{"compound": "BaPtSi3", "space_group": "I4mm", "system": "r2SCAN structure", "method": "r2SCAN + spin-orbit coupling", "average carrier speed at the Fermi level [×10⁵ m/s]": 7.03}